{"formula": "Cd5 Mg1 S4 Te2", "sg": "P1", "xc": "DFT (PBEsol)", "bulk modulus K [GPa]": 52}
{"formula": "Au2 Ba3 Pt1 Sb3", "sg": "R32", "xc": "PET-OMat-S (machine-learned potential)", "bulk modulus K [GPa]": 50}
{"formula": "chalcopyrite cadmium tin phosphide", "sg": "I-42d", "xc": "DFT (PBEsol)", "bulk modulus K [GPa]": 65}
{"formula": "Bi1 In1 Mg1", "sg": "F-43m", "xc": "DFT (PBEsol)", "bulk modulus K [GPa]": 40}
{"formula": "Ba4 Bi1 O1 Sb1", "sg": "I4mm", "xc": "HSE06 hybrid DFT", "bulk modulus K [GPa]": 33}
{"formula": "As1 Cs1 Sr1", "sg": "P4/nmm", "xc": "DFT (PBEsol)", "bulk modulus K [GPa]": 19}
{"formula": "Al1 Au1 Zr1", "sg": "P6_3/mmc", "xc": "BEEF-vdW", "bulk modulus K [GPa]": 118}
{"formula": "Mn2 Si1 W1", "sg": "Ama2", "xc": "HSE06 hybrid DFT", "bulk modulus K [GPa]": 286}